Calculations on intermetallic IrAg2CuAl4 (space group P3m1, No. 156) (+1.6% [11-20] uniaxial strain, lateral dimensions fixed) with PET-MAD-S 1.6 (machine-learned potential) (remark: without LO-TO splitting) yield a top zone-centre optical mode of 359 cm⁻¹. Calculations on Cu2CdGeSeS3 (space group P1, No. 1) with PET-OMat-S (machine-learned potential) yield an average volume per atom of 21.2 Å^3/atom.